According to r2SCAN, SnGe$_{2}$ (space group #164) has a G-modulus of 38 GPa and an E of 94 GPa.

According to r2SCAN, the (10$\bar{1}$1) face of Mg$_{2}$Zn (space group #194) has a surface energy of 0.6 J m⁻².

At the r2SCAN level, Ti4Fe9Ga3 (space group Pm-3m) shows a cell volume per atom of 13 Å^3/atom.

At the r2SCAN+rVV10 level, the (401) surface of As2Se2S (space group C2/m) shows a surface energy of 0.2 J m⁻².

At the r2SCAN level, the (11$\bar{2}$0) face of Ba$_{2}$HfTaO$_{6}$ (space group #194) shows an ionization energy of 2.4 eV.

At the PBEsol level, ZrV$_{17}$B$_{36}$ (space group #191) shows a computed energy gap of 0.0 eV.

According to r2SCAN, the (210) face of Pt$_{4}$ZnGa$_{4}$Si$_{3}$ (space group #215) has a surface energy of 1.3 J m⁻².

At the PBEsol level, TaMo$_{4}$C$_{5}$ (space group #194) shows a computed energy gap of 0.0 eV.

According to r2SCAN+rVV10, Mg3Cd2Be5Te10 (space group P1) has a computed energy gap of 2.6 eV.

At the RPBE level, the (0001) face of CuTe (space group #164) shows a RPBE-calculated adsorption energy E$_{ads}$ for CO of -0.01 eV, a RPBE-calculated adsorption energy E$_{ads}$ for COOH of 0.91 eV and a difference in adsorption energies ΔΔE_ads(CO − COOH) at the RPBE level of -0.92 eV.

At the r2SCAN level, NaCdAlP$_{2}$ (space group #10) shows a density ρ of 3.50 g cm⁻³, a decomposition energy (negative if stable) of 23 meV per atom and a crystal binding energy relative to isolated atoms of 3.05 eV/atom.

According to r2SCAN, the (111) surface of K3SbO (space group P1) has a surface energy of 0.2 J m⁻².

According to r2SCAN, Nd$_{2}$O$_{2}$Se (space group #164) (spin polarisation off) has a density ρ of 6.78 g cm⁻³.

According to r2SCAN+rVV10, Ag$_{6}$(SO$_{4}$)(SeO$_{4}$)F$_{2}$ (space group #216) has a cell volume per atom of 14 Å^3/atom.

At the the study of adsorption in HSE06 (starting from r2SCAN+rVV10's structures) level, the (001) surface of Ga7Se10 (space group C2) shows a CO adsorption energy (HSE06) of -0.05 eV.

According to r2SCAN, the (010) face of BiInSn$_{2}$O$_{8}$ (space group #71) (on: anion) has an energy of adsorption E$_{ad}$ of H bound to an anion of -1.82 eV.

At the r2SCAN+rVV10 level, Ag$_{2}$SnTe$_{3}$ (space group #44) shows a computed energy gap of 0.0 eV. As measured, Ag2SnTe3 (phase not stated) has a band gap of 0.08 eV (thermal gap, transport).

According to r2SCAN, the (01$\bar{1}$4) face of Hf$_{2}$Hg$_{2}$N (space group #164) has a surface energy of 1.3 J m⁻².

According to r2SCAN+rVV10, KLaHf$_{2}$Au$_{4}$Ga$_{4}$ (space group #187) has a density ρ of 10.30 g cm⁻³, a decomposition energy (negative if stable) of 24 meV per atom, a crystal binding energy relative to isolated atoms of 4.41 eV/atom and a total DOS at the Fermi energy of 0.47 per eV per atom.

According to r2SCAN+rVV10, K$_{3}$TlNbO$_{3}$F$_{3}$ (space group #107) has a computed energy gap of 2.2 eV.

At the r2SCAN level, Al$_{3}$RuO$_{6}$ (space group #148) shows a G-modulus of 145 GPa and an E of 366 GPa.

At the LDA level, CuAu$_{2}$Al$_{2}$ (space group #164) shows a bulk modulus B$_{0}$ of 129 GPa.

According to r2SCAN, the (01-12) surface of LaSc7Au8Ge8 (space group P3m1) has a surface energy of 1.2 J m⁻².

At the r2SCAN level, NbZn$_{2}$Al (space group #131) shows an enthalpy of formation of -0.3 eV/atom.